First-principles data

Q: What does r2SCAN+rVV10 give for polar orthorhombic (Pca21) HfO2 with La on 6.25% of the cation sites and P on 6.25% of the cation sites (stress-free, one quasi-random Hf28La2P2O64 cell, lowest unconstrained path found for polarization reversal in 32 formula units) (remark: the polar phase is strongly distorted)?
A: The volume per cation site (at the transition state) is 34.15 Å³ and the calculated band gap (at the transition state) is 4.50 eV.

Task: estimate the PBEsol on HSE06 geometries result for Sn on P's site in zinc-blende GaP [F-43m] (charge +1, spin 1, about C3v symmetry, nucleus: Ga with 3 P at 2.32 to 2.34 Å and 1 Sn at 2.64 Å, 2.64 Å from the atom with the most spin, mean of 3 alike) (remark: the ground state is unsure; the isotropic part lacks core polarization).
Answer: isotropic ⁶⁹Ga hyperfine coupling a 14.0 MHz and axial ⁶⁹Ga hyperfine coupling b (A∥ = a + 2b) 17.2 MHz

Task: estimate the harmonic transition-state theory on RPBE//rev-vdW-DF2 result for the reaction HI* → H* + I* on Ru(0001) precovered with 2.9 tmm per nm² (1.02 nm² cell, tmm: trimethylenemethane).
Answer: log10 of the forward rate constant in s⁻¹ (200 °C) -0.5, log10 of the forward rate constant in s⁻¹ (300 °C) 1.6, log10 of the forward rate constant in s⁻¹ (400 °C) 3.0 and log10 of the backward rate constant in s⁻¹ (300 °C, per site at unit coverages) -7.1

Task: estimate the PBEsol ΔSCF on r2SCAN+rVV10 geometries result for a C atom (in C9H9O3Ru; bonded to 3 H and C) of the adsorbed product of the step Ru(dmbd)(CO)3 → C9H9O3Ru* + H* (Ru(dmbd)(CO)3 dissociates at a C-H bond of one of the diene's methyls; dmbd = 2,3-dimethylbutadiene) on (111) surface of platinum with 25% of its fcc hollows occupied by oxygen in a 2×2 superstructure (coverage 0.94 × 10¹⁴ cm⁻²) (remark: its lab check passed, but had no case like this; the program warned about the relaxation's electronic state; the product may have lower forms).
Answer: core-level C 1s binding energy (from the Fermi level, calibrated to one measured line) 284.20 eV

Q: What does DD-PBE0 on HSE06 geometries give for Ta_Hf-H_i in Hf1 O4 Zr1 [Pc, monoclinic] (polar orthorhombic phase, Hf and Zr in alternate (001) planes, charge -1, spin 1/2, about C1 symmetry, nucleus: O with 2 Zr at 2.05 to 2.16 Å, 1 Hf at 2.06 Å and 1 Ta at 2.75 Å, 2.75 Å from the atom with the most spin)?
A: The isotropic ¹⁷O hyperfine coupling a is -10.2 MHz, the axial ¹⁷O hyperfine coupling b (A∥ = a + 2b) is -0.83 MHz, the quadrupole coupling eQVzz/h of ¹⁷O is -1.09 MHz and the net spin on the atom (in its Voronoi cell) is 0.011 electrons.

Task: estimate the ωB97M-V/SMD//B3LYP-D4 result for the transition state in the aqueous cleavage of the Al-O bond of [Al(OH)3-OSi(OH)3]⁻ (a cluster model of a silicate of Al) by water (3 further explicit waters, in pure water, hydrolysis; at this point: Al-O breaks).
Answer: Al-O Wiberg bond order (bond to the leaving group) 0.20, intrinsic atomic orbital charge on the central Al 1.46 e and intrinsic atomic orbital charge on the leaving O -0.86 e

Task: estimate the r2SCAN on HSE06 geometries result for Fe on Ga's site next to Hf on Ga's site in beta-Ga2O3 [C2/m] (charge +1, spin 5/2, on the Ga site with 6 O at a mean 2.00 Å and the Ga site with 6 O at a mean 2.00 Å, about C1 symmetry, nucleus: Hf with 6 O at 2.01 to 2.15 Å, part of the defect, 3.13 Å from the atom with the most spin).
Answer: net spin on the atom (in its Voronoi cell) 0.002 electrons

Task: estimate the transition-state theory with Eckart tunneling on r2SCAN-D4//ωB97X-D3(BJ) result for the gas-phase reaction MoCl4 + H2O2 → Mo(OOH)Cl3 + HCl (remark: the same calculation in ωB97M-V missed its lab check on rates).
Answer: log10 of the rate constant in cm³ molecule⁻¹ s⁻¹ (100 °C, high-pressure limit) -13.1, log10 of the rate constant in cm³ molecule⁻¹ s⁻¹ (200 °C, high-pressure limit) -13.2, log10 of the rate constant in cm³ molecule⁻¹ s⁻¹ (300 °C, high-pressure limit) -13.3 and log10 of the rate constant in cm³ molecule⁻¹ s⁻¹ (400 °C, high-pressure limit) -13.3